Computed values

Crystal & System & Theory & Remark & Binding energy (positive if bound) relative to 4 separate atoms of interstitial H 8.4 Å into the Si (Fermi level at the CBM of Si) [eV] \\
\hline
a Si vacancy with added 4 H near the interface of Si2N2O on Si(001) & 3.5 Å into the Si from interface 1 & DFT-r2SCAN & one site in one model; a nearby site is lower; a lower state of another sort isn't counted; a broken-symmetry spin state; not checked against measurements & 9.22 \\